DFT results

| formula | symmetry | system | method | on-site force constant of Na along the softest direction [eV/Å²] | on-site force constant of Na along the intermediate principal axis [eV/Å²] | Na self-force constant along the stiffest principal axis [eV/Å²] |
|---|---|---|---|---|---|---|
| zinc-blende GaSb | F-43m | Na on Ga's site, charge -2, Na relaxed off the site, like an interstitial beside a vacancy | DFT (r2SCAN) | 2.7 | 4.4 | 4.4 |